hybrid DFT (HSE06) run on K2FeGeO4 [I-4, tetragonal] finished: strongest IR-active phonon frequency from the HSE06 hybrid functional = 710 cm⁻¹, HSE06 integrated intensity of the strongest infrared band = 1277 km/mol per formula unit, HSE06 total integrated infrared absorption intensity per unit volume = 32.65 km/mol per Å³, HSE06 intensity of the strongest IR band as a share of the total IR intensity = 32 %, maximum phonon frequency ω_max at Γ (HSE06, no NAC) = 780 cm⁻¹
r²SCAN+rVV10 run on Sb4Te2Se [P-3m1] finished: V/N = 32.6 Å³/atom
r²SCAN+rVV10 run on V3SbO10 [P1, triclinic] finished: mass per unit volume = 4.93 g/cm^3, cohesive energy per atom = 5.53 eV atom⁻¹
DFT (PBEsol) run on LiNi2P2 [I4/mmm, tetragonal] finished: bulk modulus = 135 GPa
DFT (r2SCAN) run on Be2Si5N8 [P-42m, tetragonal], (001) surface finished: surface energy σ = 2.83 J m-2
DFT (r2SCAN) run on Ba2Sc2SnS6 [P-1] finished: modulus of elasticity in shear = 24 GPa, E-modulus = 61 GPa
DFT (r2SCAN) run on Mg2SiTe4 [I-4, tetragonal], (100) surface finished: surface energy σ = 0.38 J m-2
DFT (r2SCAN) run on MgAl2SiN4 [Pmn21, orthorhombic], (230) surface finished: surface energy σ = 2.24 J m-2
vdW-DF-cx run on Li3BeC2 [Cm, monoclinic] finished: mass per unit volume = 1.36 g/cm^3, decomposition energy ΔE_d (compound minus competing phases) = 80 meV atom⁻¹, DOS at E_F = 0.11 per eV per atom
hybrid DFT (HSE06) run on NaSm3SiS7 [P63, hexagonal] finished: mass per unit volume = 4.74 g/cm^3, decomposition energy ΔE_d (compound minus competing phases) = 32 meV atom⁻¹ [experimental value: density 4.935 g/cm³ (hexagonal, single crystal, calculated from cell, X-ray)]
r²SCAN+U run on SrCr2VO6 [Cmc21] finished: magnetization M = 0.00 μ_B/atom
hybrid DFT (HSE06) run on Li2NiSi2 [I41/amd, tetragonal] finished: theoretical E_g = 0.00 eV